Calculated properties

We ran GGA-PBEsol on ZnCdMg2O4 (Pm) ((001) biaxial strain, ε = +0.8%) and found that its energy relative to the unstrained cell is 0.683 meV/atom and its mean in-plane stress, positive in tension is 1.203 GPa. When AlInY2N4 (P3m1) is calculated with GGA-PBEsol, the density is 5.070 g/cm³, the mean distance to the nearest neighbour is 2.084 Å, the lattice constant a is 3.597 Å, the lattice constant c is 10.98 Å and the mean distance from the Y site to its 4 nearest neighbours is 2.207 Å. We ran GGA-PBE on AlGa5P6 (Cm) (shear strain of +1.5% between the [001] and [010] directions) and found that its mean distance to the nearest neighbour is 2.377 Å, its shortest distance from Ga to its first shell of neighbours is 2.377 Å and its longest distance from Ga to its first shell of neighbours is 2.392 Å. When PtCrTe4 (P2/m) is calculated with r²SCAN, the density of states within about 0.2 eV of the Fermi level is 0.339 states/eV per atom, the spin polarisation near the Fermi level is 10.74 % and the largest spin moment on one atom is 3.150 μB. When TiSiO4 (P4122) is calculated with PBE+U, the energy relative to the F-43m order is 19.39 meV/atom. We ran GGA-PBE on InBAl2N4 (Pm) and found that its computed smallest direct gap is 1.990 eV. We ran MACE-MPA-0 (machine-learned potential) on zinc tin trioxide (ZnSnO3) (R-3) (lattice fixed to that of ZnGeO3) and found that its shear modulus (Hill average) is 61.07 GPa, its Young's modulus (Hill average) is 171.4 GPa, its elastic constant C11 is 407.6 GPa, its elastic constant C12 is 288.0 GPa, its elastic constant C13 is 238.1 GPa and its elastic constant C33 is 350.1 GPa. When SrLi2GeS4 (I-42m) is calculated with GLLB-SC, the hole mass (harmonic mean over directions) is 0.829 m_e. When Bi2TeSe (P3m1) is calculated with HSE (remark: doubtful: the step to a band edge, which was taken from another method's bands, may not hold here), the computed smallest direct gap is 0.161 eV. When NiCo4Si10 (R-3m) ((10-10) biaxial strain, ε = +2.4%) is calculated with DFT-LDA, the density of states within about 0.4 eV of the Fermi level is 0.286 states/eV per atom and the mean in-plane stress, positive in tension is 7.276 GPa. When Mg4CaBaAs4 (P2/m) ((001) biaxial strain, ε = -1.6%) is calculated with GGA-PBEsol, the longest distance from Ba to its first shell of neighbours is 3.200 Å and the strain normal to the (001) plane is 0.991 %. When chalcopyrite cadmium silicon diarsenide (I-42d) is calculated with HSE06@PBE, the computed smallest direct gap is 1.320 eV. When CdSiAs2 (I-42d) is measured, the band gap is 1.55 eV (chalcopyrite). When HgSnS2 (R3m) is calculated with optB86b-vdW+U (remark: doubtful), the mean electron effective mass is 0.84 m_e. We ran PBE+U on Ni3Cr3Li4O12 (F222) and found that its formation energy is -1.75 eV/atom. When ZnAgLa2 (P4/mmm) is calculated with PET-OMat-S (machine-learned potential), the formation energy is -0.31 eV/atom. When Ni8PdPtFe2 (P2/m) is calculated with EAM (force field), the bulk modulus is 174 GPa.